| compound | case | method | remark | result |
|---|---|---|---|---|
| hydroxylated α-cristobalite SiO2(101) (single silanols, 4.9 OH/nm²) | Cl atom (in Cl3HHfLaO2; bonded to Hf and La) of the adsorbed product of the step La-O-H* + HfCl4 → La-O-HfCl3* + HCl (earlier: LaCp3 binds at O-H and loses Cp as CpH, then H2O replaces the grafted group's Cp with OH, releasing CpH (twice)), adsorption density 0.61 nm⁻² | r²SCAN ΔSCF on r²SCAN+rVV10 geometries | its lab check passed, but had no case like this; the product may have lower forms | Cl 2p3/2 core-electron binding energy (CEBE) from the adsorbate-free substrate's vacuum level on a scale anchored to one measured line 204.84 eV |
| hydroxylated (-111) surface of monoclinic HfO2 with 2.3 terminal and 2.3 bridging OH groups per nm² | Cl atom (bonded to Si) of intact adsorbed SiCl4, adsorption density 0.76 nm⁻² | PBEsol ΔSCF on r²SCAN+rVV10 geometries | its lab check passed, but had no case like this; at best metastable, as a reacted form is lower | Cl 2p3/2 core-electron binding energy (CEBE) from the adsorbate-free substrate's vacuum level on a scale anchored to one measured line 204.85 eV |
| clean Si(100)-p(2×2) with buckled dimers | Cl atom (bonded to Ta, and to Si of the surface; one of 2 alike) of intact adsorbed TaCl5, adsorption density 0.85 nm⁻² | PBEsol ΔSCF on r²SCAN+rVV10 geometries | its lab check passed, but had no case like this; partly dissociated, with a bond stretched by over 18%; at best metastable, as a reacted form is lower | Cl 2p3/2 core-electron binding energy (CEBE) from the adsorbate-free substrate's vacuum level on a scale anchored to one measured line 204.36 eV |
| clean Ru(0001) surface | Cl atom (in Cl3OW; bonded to W, and to Ru of the surface) of reacted WOCl4 (split into Cl3OW (on Ru) and Cl (on Ru)), adsorption density 0.99 nm⁻² | r²SCAN ΔSCF on r²SCAN+rVV10 geometries | its lab check passed, but had no case like this; other products may be lower | Cl 2p3/2 core-electron binding energy (CEBE) from E_F on a scale anchored to one measured line 199.09 eV |
| O-covered Ir(111) (0.25 ML, fcc sites, 2×2) | Cl atom (in a molecule with no bond to the surface; bonded to 2 F) of intact adsorbed ClF3, adsorption density 0.98 nm⁻² | RPBE ΔSCF on r²SCAN+rVV10 geometries | its lab check passed, but had no case like this; partly dissociated, with a bond stretched by over 18%; at best metastable, as a reacted form is lower; a charge-transfer final state, so the main line may lie higher | Cl 2p3/2 core-electron binding energy (CEBE) from E_F on a scale anchored to one measured line 201.02 eV |
| bare α-Al2O3(0001) | Cl atom (bonded to Si, and to Al of the surface; one of 2 alike) of intact adsorbed Si2Cl6, coverage 0.73 per nm² | PBEsol ΔSCF on r²SCAN+rVV10 geometries | its lab check passed, but had no case like this; at best metastable, as a reacted form is lower | Cl 2p3/2 core-electron binding energy (CEBE) from the adsorbate-free substrate's vacuum level on a scale anchored to one measured line 206.51 eV |
| bare CoSi2(111), ending in a Si-Co-Si trilayer | Cl atom (bonded to Si and Co of the surface) of reacted SiH3Cl (split into SiH3 (on Co and Si) and Cl (on Co and Si)), coverage 0.91 per nm² | r²SCAN ΔSCF on r²SCAN+rVV10 geometries | its lab check passed, but had no case like this; other products may be lower | Cl 2p3/2 core-electron binding energy (CEBE) from E_F on a scale anchored to one measured line 198.80 eV |
| gaseous trichlorooxovanadium (VOCl3) | Cl atom (bonded to V; one of 3 alike), one molecule in free space | RPBE ΔSCF on r²SCAN+rVV10 geometries | its lab check passed, but lacked some of these elements | Cl 2p3/2 XPS binding energy on the vacuum scale with single-line experimental calibration 206.11 eV; ΔBE(Cl 2p3/2) vs. Cl bonded to H in HCl(g) -1.28 eV |
| bare AlN(10-10) | Cl atom (bonded to Al) of intact adsorbed AlCl3, coverage 1.08 per nm² | HSE06 ΔSCF on r²SCAN+rVV10 geometries | its lab check passed, but had no case like this; at best metastable, as a reacted form is lower | Cl 2p3/2 core-electron binding energy (CEBE) from the adsorbate-free substrate's vacuum level on a scale anchored to one measured line 204.60 eV |
| TiN(111), with a full layer of NH in the places of the next N | Cl atom (in ClMoO2; bonded to Mo; accepting 2 H bonds from N) of the adsorbed product of the step N-H* + MoO2Cl2 → N-MoO2Cl* + HCl, coverage 1.08 per nm² | r²SCAN ΔSCF on r²SCAN+rVV10 geometries | its lab check passed, but had no case like this; an idealized termination; the product may have lower forms | Cl 2p3/2 core-electron binding energy (CEBE) from E_F on a scale anchored to one measured line 199.57 eV |
| clean Cu(111) surface | Cl atom (bonded to P; one of 3 alike) of intact adsorbed PCl3, adsorption density 1.14 nm⁻² | RPBE ΔSCF on r²SCAN+rVV10 geometries | its lab check passed, but had no case like this; at best metastable, as a reacted form is lower | Cl 2p3/2 core-electron binding energy (CEBE) from E_F on a scale anchored to one measured line 199.25 eV |
| bare β-Si3N4(0001) | Cl atom (bonded to Si of the surface) of reacted BCl3 (split into BCl2 (on N and Si) and Cl (on Si)), coverage 0.67 per nm² | r²SCAN ΔSCF on r²SCAN+rVV10 geometries | its lab check passed, but had no case like this; the surface is metastable, as it has a lower form; other products may be lower | Cl 2p3/2 core-electron binding energy (CEBE) from the adsorbate-free substrate's vacuum level on a scale anchored to one measured line 205.19 eV |
| bare Mo(110) | Cl atom (in Cl3MoO; bonded to Mo, and to 2 Mo of the surface; one of 2 alike) of the adsorbed product of the step MoOCl4 → MoOCl3* + Cl*, coverage 0.89 per nm² | PBEsol ΔSCF on r²SCAN+rVV10 geometries | its lab check passed, but had no case like this; the product may have lower forms | Cl 2p3/2 core-electron binding energy (CEBE) from E_F on a scale anchored to one measured line 199.24 eV |
| bare NiAl(110) surface | Cl atom (bonded to Al and 2 Ni of the surface) of reacted WCl6 (split into Cl4W (on Al and Ni) and 2 × Cl (on Al and Ni)), adsorption density 1.08 nm⁻² | PBEsol ΔSCF on r²SCAN+rVV10 geometries | its lab check passed, but had no case like this; other products may be lower | Cl 2p3/2 core-electron binding energy (CEBE) from E_F on a scale anchored to one measured line 199.07 eV |
| gaseous tetrachlorooxomolybdenum (MoOCl4) | Cl atom (bonded to Mo; one of 4 alike), one molecule in free space | PBEsol ΔSCF on r²SCAN+rVV10 geometries | its lab check passed, but lacked some of these elements | Cl 2p3/2 XPS binding energy on the vacuum scale with single-line experimental calibration 205.81 eV; ΔBE(Cl 2p3/2) vs. Cl bonded to H in HCl(g) -1.58 eV |
| a-InGaZnO4 (6.9 OH/nm²) | Cl atom (in Cl3Ti; bonded to Ti, and to Ga of the surface) of the adsorbed product of the step O-H* + TiCl4 → O-TiCl3* + HCl, adsorption density 0.86 nm⁻² | HSE06 ΔSCF on r²SCAN+rVV10 geometries | its lab check passed, but had no case like this; one small patch, and a learned potential made the glass; the surface is metastable, as it has a lower form; the product may have lower forms | Cl 2p3/2 core-electron binding energy (CEBE) from the adsorbate-free substrate's vacuum level on a scale anchored to one measured line 204.22 eV |
| bare RuAl(110) surface | Cl atom (in Cl3OW; bonded to W) of reacted WOCl4 (split into Cl3OW (on Al and Ru) and Cl (on Al and Ru)), adsorption density 1.00 nm⁻² | PBEsol ΔSCF on r²SCAN+rVV10 geometries | its lab check passed, but had no case like this; other products may be lower | Cl 2p3/2 core-electron binding energy (CEBE) from E_F on a scale anchored to one measured line 198.63 eV |
| hydroxyl-covered anatase TiO2(001) with a terminal OH density of 4.7 × 10¹⁴ cm⁻² | Cl atom (in Cl3Hf; bonded to Hf; Cl-Hf 2.34 Å) of the adsorbed product of the step O-H* + HfCl4 → O-HfCl3* + HCl, adsorption density 0.78 nm⁻² | r²SCAN ΔSCF on r²SCAN+rVV10 geometries | its lab check passed, but had no case like this; the real surface's full reconstruction is left out; the product may have lower forms | Cl 2p3/2 core-electron binding energy (CEBE) from the adsorbate-free substrate's vacuum level on a scale anchored to one measured line 204.54 eV |
| clean Al(111) surface | Cl atom (bonded to Mo, and to Al of the surface; one of 2 alike) of intact adsorbed MoO2Cl2, adsorption density 0.91 nm⁻² | PBEsol ΔSCF on r²SCAN+rVV10 geometries | its lab check passed, but had no case like this; partly dissociated, with a bond stretched by over 18%; at best metastable, as a reacted form is lower | Cl 2p3/2 core-electron binding energy (CEBE) from E_F on a scale anchored to one measured line 198.66 eV |
| bare monoclinic-phase ZrO2 (-111) substrate | Cl atom (bonded to 2 Zr of the surface) of reacted Cl2 (split into Cl (on O) and Cl (on Zr)), adsorption density 0.75 nm⁻² | r²SCAN ΔSCF on r²SCAN+rVV10 geometries | its lab check passed, but had no case like this; other products may be lower | Cl 2p3/2 core-electron binding energy (CEBE) from the adsorbate-free substrate's vacuum level on a scale anchored to one measured line 203.23 eV |
| NiSi(010) (clean surface, Pnma indexing, b = shortest axis) | Cl atom (in Cl4Mo; bonded to Mo, and to Si of the surface; one of 2 alike) of reacted MoCl5 (split into Cl4Mo (on Ni and Si) and Cl (on Si)), adsorption density 0.89 nm⁻² | r²SCAN ΔSCF on r²SCAN+rVV10 geometries | its lab check passed, but had no case like this; the thin slab distorts; the surface is metastable, as it has a lower form; other products may be lower | Cl 2p3/2 core-electron binding energy (CEBE) from E_F on a scale anchored to one measured line 199.03 eV |